DFT results

Crystal; Symmetry; Theory; Atomic volume [Å³/atom]
Zr3Y; No. 123; HSE12; 25.9